Calculated properties

With DD-RSH-CAM, we obtain for a Gd substitutional on Mo in 2H-MoSe2 a d_min(Gd–Se), q = -3 of 2.72 Å and a magnitude of the Gd displacement from its lattice site for defect charge -3 of 0.01 Å.
With r2SCAN+rVV10, we obtain for a free-standing (110) film of 8 cation layers cut from α-PbO2-type (Pbcn) GeO2 (indexed on a 4.3 × 5.3 × 4.8 Å cell, bare) (remark: not checked against measurements) a ⟨d_bond⟩ in cation layer 1 from the surface (both faces averaged) of 1.869 Å, a ⟨d_bond⟩ in cation layer 2 from the surface (both faces averaged) of 1.887 Å, a ⟨d_bond⟩ in cation layer 3 from the surface (both faces averaged) of 1.890 Å and a ⟨d_bond⟩ in cation layer 4 from the surface (both faces averaged) of 1.890 Å.
Calculations on an N atom (in C16H40N4Ta, which has no bond to the surface; bonded to H, 2 C and Ta) of reacted Ta(NtBu)(NEt2)3 (turned into C16H40N4Ta (with H from the slab, with no bond to the surface)) on Ru(0001), with a full layer of H in fcc hollows (coverage 0.63 per nm²) with r2SCAN ΔSCF on r2SCAN+rVV10 geometries (remark: not checked against measurements; other products may be lower) yield an initial-state part of the N 1s shift (relative to N bonded to 2 C and Ta in gaseous Ta(NtBu)(NEt2)3, after adding the adsorbate-free surface's work function) of 3.99 eV.
Calculations on near-interface Si dangling bond (back bonds: 2 Si, 1 O) in Al2O3 on Si(001) (0.6 Å into the Si from interface 1, the upper (001) face of Si against Al2O3, total charge 0, reaction: Si-H → bare Si + H on a nearby anion) with RPBE (remark: one path at one site in one model; the same calculation in HSE06 missed its lab check) yield a forward energy barrier of 1.77 eV.
Calculations on aqueous-phase [Ce(C2H6O7P2)(H2O)7]2+ (tricapped trigonal prismatic, singlet, ligand bound by 2 phosphoryl O, protonated at alcohol O and phosphoryl O ×2; ligand, in any protonation state: 1-hydroxyethane-1,1-diphosphonate) with ωB97M-V/SMD//B3LYP-D4 with 12 explicit outer waters yield a net IAO charge on the outer-sphere waters of 0.67 e.
Calculations on the band of the bend of OH bonded to Si (3 modes per cell) at the reacting site after the step O-H* + Hf(NMe2)4 → O-Hf(NMe2)3* + HNMe2 on (0001) face of beta-Si3N4 carrying 6.0 OH sites and 6.0 NH sites per nm² (lateral cell size 1.5 nm²) with rev-vdW-DF2 (remark: such values missed their lab check in r2SCAN+rVV10; the product may have lower forms) yield an intensity-weighted average harmonic wavenumber of 1030 cm⁻¹.
Calculations on a Be substitutional on Si next to a P substitutional on C in 4H-SiC [#186] (lowest formation energy configuration for each q) with hybrid DFT (HSE06) (remark: not checked against measurements) yield a (0/-1) charge transition level above the VBM at -1.5% hydrostatic volume change of 0.796 eV, a (0/-1) charge transition level above the VBM at +1.5% hydrostatic volume change of 0.735 eV, a (0/-1) charge transition level above the VBM at -2% biaxial strain in the (001) plane of 0.849 eV, a (0/-1) charge transition level above the VBM at -1% strain under uniaxial stress along [100], most favorable defect orientation of 0.781 eV and a (0/-1) charge transition level above the VBM at +1% strain under uniaxial stress along [100], most favorable defect orientation of 0.747 eV.
Calculations on fluorinated monoclinic HfO2(001) carrying 7.6 μ-F per nm², after 5.7 HF per nm² have adsorbed (lateral cell area of 1.05 nm²) with rev-vdW-DF2//r2SCAN+rVV10 (remark: a rebuilt layer, which a real surface needn't reach; the starting surface has a lower form) yield a change in the vacuum level from the unmodified surface, with potentials aligned deep in the slab of -0.17 eV.
Calculations on Hf0.5Zr0.5O2:(Ba,W) in the polar Pca2₁ phase, on 6.25% and 6.25% of cation sites respectively (cell and ions relaxed to zero stress, single Hf14Zr14Ba2W2O64 SQS cell) with DFT-PBEsol (remark: not checked against measurements; uncertain, as one strain is very soft) yield a bulk modulus K (VRH) of 176 GPa and a G_H of 86 GPa.
With DFT (r2SCAN), we obtain for rock salt Al0.75Sc0.25N with Ca on 8.33% of the cation sites and Zr on 8.33% of the cation sites (stress-free, one quasi-random Al28Sc12Zr4Ca4N48 cell) (remark: the same calculation in r2SCAN+rVV10 missed its lab check) an energy relative to the wurtzite phase of 150.0 meV per formula unit.
With a mean-field microkinetic model on rev-vdW-DF2 (worse than guessing on published processes), we obtain for thermal ALD of Rh on Rh(111) from Rh(MeCp)(chd), then H2O2 (doses: 10 Pa for 2 s then 100 Pa for 10 s, with 5 s purges, chd: 1,3-cyclohexadiene) (remark: this model missed its lab check; the model has no sink for the precursor's carbon, so any that stays limits growth; self-limited growth) a net Rh growth per cycle at 300 °C of 2.4 atoms/nm² and a net Rh growth per cycle at 400 °C of 2.3 atoms/nm².
Calculations on interstitial H near the interface of HfO2/SiO2 on Si(001) (model 2) (0.6 Å into the Si from interface 4, the lower (001) face of Si against SiO2, bonded to 1 O at charge +1, bonded to 1 Hf + 1 Si at charge -1, Fermi level at the VBM of Si, against H2 molecules) with HISS (remark: one site in one model; not checked against measurements) yield a formation energy (q = 0) of 1.62 eV.
With r2SCAN-D4//ωB97X-D3(BJ), we obtain for the reactant adduct in the vapor-phase ligand-exchange step Mo(CH2CHCH2)4 + Al(CH3)3 → Mo(CH2CHCH2)3(CH3) + Al(CH2CHCH2)(CH3)2 (calculated as a singlet) (remark: not checked against measurements) an enthalpy minus the summed enthalpies of the isolated reactants, all at 298 K of -35.2 kJ mol⁻¹.
Calculations on S on O's site in rhombohedral BaTiO3 [R3m] with hybrid DFT (HSE06) yield a d_min(S–O), q = +4 of 1.57 Å, a magnitude of the S displacement from its lattice site for defect charge +4 of 1.35 Å, a d_min(S–O), q = +2 of 1.68 Å, a magnitude of the S displacement from its lattice site for defect charge +2 of 0.26 Å, a d_min(S–Ti), q = 0 of 2.29 Å and a magnitude of the S displacement from its lattice site for defect charge 0 of 0.06 Å.
Calculations on Se on Sb's site in zinc-blende InSb [F-43m] with r2SCAN+rVV10 with HSE06 band edges (remark: a further charge may be stable; this method missed its lab check) yield a maximum stable charge state of 1 e and a lower limit of the stable charge states of 0.00 e.
With PBE0-D3(BJ)//ωB97X-D3(BJ), we obtain for the gas-phase ion-pair formation e⁻ + Ti(NMe2)3(OSiH3) → Ti(NMe2)3⁺ + SiH3O⁻ + e⁻ (remark: not checked against measurements) a thermodynamic threshold energy at 0 K of 7.76 eV.
With LAK on r2SCAN+rVV10 geometries, we obtain for Re-substituted 2H-MoS2 (P63/mmc, 3.12% of Mo replaced, N_Re = 5.8×10²⁰ cm⁻³) (bulk layered structure, periodically repeated neutral impurities, r2SCAN+rVV10 lattice of the pure host, spin-orbit coupling not included) (remark: the same calculation in HSE06 missed its lab check; the mass is rough, as the band is strongly mixed; the sampled k-points may miss some valleys) an optical m* for n-type carriers of 0.759 m₀ and a bare plasma frequency ω_p of 1.02 eV.
With DFT (r2SCAN), we obtain for a Sn substitutional on Hf in hafnon (HfSiO4) (spin state with total moment 0 μB for defect charge 0 and 1 μB for defect charge -1) (remark: one charge is never the lowest (negative U); such barriers missed their lab check, and real ones can be far lower) a Marcus barrier height for electron trapping at the defect with charge 0 of 0.01 eV, a hole capture barrier E_b (classical, CCD, initial charge state q = -1) of 2.28 eV and a Marcus-theory energy barrier to hole capture, initial charge -1 of 1.83 eV.
Calculations on interstitial F in Re [P63/mmc] (most stable site, F next to 4 Re, F taken from F2 gas) with PBEsol on rescaled r2SCAN geometries (remark: not checked against measurements) yield a solution energy E_sol excluding zero-point energy of 2.22 eV and a solution energy E_sol with r²SCAN ZPE of 2.29 eV.
With transition-state theory on r2SCAN+rVV10, we obtain for the reaction Al-O + H2 → Al-H + H-O of one molecule with one Al-O bond in amorphous-phase HfAl2O5 (single representative site, bond length 1.79 Å, nearest neighbors 4 O for the attacked Al and 2 Al and 2 Hf for the leaving O, whose other bonds lie at 107°, 109° and 110° to the breaking bond) (remark: not checked against measurements; a learned potential made the glass; other bonds change too; the search is unsure in glasses with a metal; the attacked bond doesn't fully break; no tunnelling or back reaction) a log10 of the rate constant in s⁻¹ from the pre-reaction complex at 400 °C of 5.4, a log₁₀ k_eff (effective rate per bond in s⁻¹, equilibrium with 1 bar gas, 400 °C) of -14.7, a log10 of the rate constant in s⁻¹ from the pre-reaction complex at 900 °C of 8.6 and a log₁₀ k_eff (effective rate per bond in s⁻¹, equilibrium with 1 bar gas, 900 °C) of -5.8.
With r2SCAN with a full core hole, we obtain for an O atom (neighbours Ga at 1.80 Å (which has 4 O), Ga at 1.81 Å (4 O)) in amorphous In-Ga-Zn-O (In:Ga:Zn = 1:4:1) (quench 4, defect-free, rearranged to lower energy, 1 eV broadening, energies calibrated to expt. ZnO peak) (remark: such values missed their lab check; a learned potential made the glass) an O K-edge XANES onset energy at σ = 0.25 Mb of 532.10 eV, an O K-edge XAS intensity-weighted average energy (IWAE, 528–548 eV) of 538.47 eV, a position of the 1st of 2 absorption peaks at the O K edge of 534.7 eV and an O K-edge absorption peak energy (2nd of 2 peaks) of 537.5 eV.
Calculations on Ge(110) with a full top-site H termination (one H per top Ge atom) after adsorbing 2.9 HCl per nm² (lateral cell area of 1.36 nm²) with r2SCAN+rVV10 (remark: a rebuilt layer, which a real surface needn't reach; from a provisional projection) yield a H-Ge ICOHP (avg.), added H attached to 1 Ge of -6.13 eV and an average covalent bond order ICOBI between H and Ge for newly added H bonded to 1 Ge of 0.92.
Calculations on Al on Hf's site next to F on O's site in HfZrO4 [Pc] (polar orthorhombic phase, Hf and Zr in alternate (001) planes, charge -2, on the O site with 2 Hf at 2.04 to 2.13 Å and 1 Zr at 2.17 Å, atom: F with 1 Al at 1.92 Å, 1 Hf at 2.37 Å and 1 Zr at 2.63 Å, part of the defect) with r2SCAN ΔSCF (remark: such values missed their lab check, which had only other elements) yield a F 1s core-level shift with respect to F_O in the +1 charge state of -1.18 eV, a F 1s initial-state CLS vs. F_O (q = +1) of -1.22 eV and a final-state contribution to the F 1s core-level shift relative to F on the O site in charge state +1 of 0.04 eV.
With r2SCAN+rVV10//rev-vdW-DF2, we obtain for the reaction SiHCl3* → SiCl3* + H* on Si-terminated PtSi(011) (axes b < a < c) precovered with 6.3 Cl per nm² (1.58 nm² cell) (remark: the same calculation in rev-vdW-DF2 missed its lab check on clean surfaces' barriers; the surface itself rearranges; the clean surface was searched harder than the layer) a ΔΔE_TS (covered − clean, each vs. gas phase) of 1.25 eV.
With r2SCAN-D4/SMD//B3LYP-D4, we obtain for aqueous-phase silicon–nitrogen bond scission by two HF in silicon nitride modeled as the Si(NH2)(OH)2-NH2 cluster (3 extra explicit H2O, [preassociated etchant] = 1 M, associative mechanism) (remark: this method missed its lab check; the change with temperature is unreliable; ωB97M-V's Si-N barriers are far below those from measured etch rates) a lg(k/s⁻¹) per bond from Eyring theory at 80 °C and c(preassociated etchant) = 1 mol/L of 6.8.
With DFT (r2SCAN), we obtain for an O atom (bonded to 1 In, 1 Ga and 1 Zn; 3.87 Å from the defect) at interstitial H (charge -1; as a hydroxyl; nearest metals Zn at 2.5 Å, Zn at 2.6 Å, In at 2.8 Å, Ga at 2.9 Å and Zn at 3.1 Å) in low-density amorphous InGaZnO4 (5.24 g/cm³) (remark: such values missed their lab check; a learned potential made the glass; the structure isn't a minimum in HSE06; metals trap two of the electrons, and in HSE06 such forms are almost never as stable as charge +1) a ¹⁷O quadrupole coupling constant (C_Q) of 3.98 MHz and a quadrupolar asymmetry parameter η_Q of 0.25.
Calculations on a free-standing 0.79 nm diameter [100] nanowire of RhSi [Pnma] (20 atoms per repeat, as Rh10Si10) with DFT (r2SCAN) yield a fractional coordination loss 1 − ⟨Z⟩/Z_bulk of the ideal cut (neighbors within 2.89 Å) of 26 % and a proportion of under-coordinated atoms in the unrelaxed, as-cut geometry of 75 %.
Calculations on a C atom (in C2H6In; bonded to 3 H and In; C-In 2.15 Å) of reacted InMe3 (split into C2H6In (on F and O) and CH3 (on Zn)) on fluorinated wurtzite ZnO(10-10), with 11.9 F per nm² (coverage 0.75 per nm²) with HSE06 ΔSCF on r2SCAN+rVV10 geometries (remark: not checked against measurements; the surface is metastable, as it has a lower form; other products may be lower) yield a C 1s BE shift relative to C coordinated to 3 H and one In in trimethylindium (TMI) vapor of 0.87 eV.
Calculations on a Zn atom (with a share of the trapped electrons; neighbours O at 1.95, 1.95 and 2.03 Å; nearest metal Zn at 2.69 Å; 2.57 Å from the defect) at interstitial H (charge -1; as a hydroxyl; nearest metals Zn at 2.4 Å, Zn at 2.6 Å, Zn at 2.7 Å, Zn at 2.9 Å and Zn at 3.0 Å) in amorphous In-Zn oxide (In:Zn = 1:5) with DFT (r2SCAN) (remark: a learned potential made the glass; it may ionize in a larger cell; metals trap two of the electrons, and in HSE06 such forms are almost never as stable as charge +1) yield an increase in s-electron count within the atomic sphere relative to the same atom without the defect of 0.06.
Calculations on the third intermediate in the aqueous oxidation of the Al-P bond of AlCl2(H2O)-PH2 (a cluster model of AlP) by H2O2 (3 further explicit waters, etchant at 1 mol/L, multistep oxidation; at this point: with the bond whole and a new group other than water on the metal) with B3LYP-D4/C-PCM yield an Al-P bond distance (bond to the leaving group) of 2.579 Å.
With DLPNO-CCSD(T)/CBS//B3LYP-D4 plus ωB97M-V/SMD solvation, we obtain for the aqueous oxidation of the Si-Si bond of SiH2(SiH3)-SiH3 (a cluster model of silicon) by H2O2 (2 further explicit waters, etchant at 1 mol/L, multistep oxidation) (remark: this method missed its lab check; the change with temperature is unreliable) a log10 of the reaction rate per bond in 1/s from the Eyring equation at 80 °C with 1 M etchant of -7.5.
Calculations on Br on N's site in GaAl7N8 [Cm] (an ordered alloy, on the 4b site with 3 Al + 1 Ga neighbours at a mean 1.90 Å) with DD-RSH-CAM yield a d_min(Br–Al), q = -1 of 2.34 Å and a magnitude of the Br displacement from its lattice site for defect charge -1 of 0.14 Å.